Calculated properties

At the PET-OMat-S (machine-learned potential) level, WC-type molybdenum monocarbide (P = 12 GPa) shows a lowest optical phonon at the zone centre (negative if imaginary) of 587.5 cm⁻¹.

According to DFT (PBEsol), hexagonal In2GaAlO6 in P-6m2, #187 ((0001) in-plane biaxial strain of +3.6%) has a lowest optical phonon at the zone centre (negative if imaginary) of 89.49 cm⁻¹, a mean electronic relative permittivity of 4.393 and a long-wavelength refractive index (mean over directions) of 2.096.

According to vdW-DF-cx, alpha-silver gallate in R-3m, #166 has a lowest optical phonon at the zone centre (negative if imaginary) of 72.07 cm⁻¹.

At the r2SCAN meta-GGA level, monoclinic HfSi5Ge6 in C2, #5 shows a lowest optical phonon at the zone centre (negative if imaginary) of 61.69 cm⁻¹.

When unstrained SiO2 (amorphous) is measured, the electronic permittivity is 2.13 (293 K, square of refractive index). According to DFT (PBEsol), stishovite (SiO2) in P42/mnm (-3% uniaxial strain along [100]) has a lowest optical phonon at the zone centre (negative if imaginary) of 228.2 cm⁻¹ and a mean electronic relative permittivity of 3.464.

At the DFT (PBEsol) level, hexagonal silicon diphosphate in P63/m, #176 ((0001) in-plane biaxial strain of -1.5%) shows a lowest optical phonon at the zone centre (negative if imaginary) of 92.30 cm⁻¹.

At the Stillinger-Weber (force field) level, Hg2Zn2S3Se in P3m1 shows a lowest optical phonon at the zone centre (negative if imaginary) of 23.48 cm⁻¹.

According to MACE-MPA-0 (machine-learned potential), InAgO in Cmme has a lowest optical phonon at the zone centre (negative if imaginary) of -55.53 cm⁻¹.